Computed values

1. Y4ZnPdAu2Al8 (Cm): mBEEF electronic density of states near the Fermi level (within about 0.4 eV) 0.337 states/eV per atom
2. MgMnF6 (P312): WC average volume per atom 11.2 Å^3/atom
3. SrCuTe2 (Cmcm): PBEsol electronic density of states near the Fermi level (within about 0.2 eV) 0.151 states/eV per atom
4. TaAsSe (P4/nmm): mBEEF average volume per atom 18.1 Å^3/atom
5. In3Ga4Sb3As4 (R3m): PBEsol calculated bandgap energy 0.00 eV
6. Zr5S4Se6 (C2/m): r2SCAN+D3(BJ) (remark: doubtful) average electron effective mass 0.59 m_e
7. Ti2Mo8AlNi (P-1): HSE06 calculated bandgap energy 0.00 eV
8. La6CoSn2 (P-62m), biaxial ε∥ = +1.5%, (0001) plane: HSE06 calculated bandgap energy 0.00 eV
9. Mg2GaAl3O8 (R3m), +2.4% biaxial strain in (10-10), no Poisson relaxation: evGW0@r2SCAN calculated lowest direct bandgap 6.218 eV
10. ZrTiNbSb (I4/mmm): HSE06 electronic density of states near the Fermi level (within about 0.2 eV) 0.472 states/eV per atom
11. Sc9Al3SO2 (P-3m1): SevenNet-l3i5 (machine-learned potential) G_VRH 47.48 GPa, Hill-averaged Young's modulus 124.8 GPa, elastic stiffness constant C11 177.2 GPa, elastic stiffness constant C12 83.49 GPa, elastic stiffness constant C13 81.56 GPa, elastic stiffness constant C33 162.6 GPa
12. Cu4AlGa (Pmc21), on the lattice of Au4AlGa: HSEsol electronic density of states near the Fermi level (within about 0.4 eV) 0.250 states/eV per atom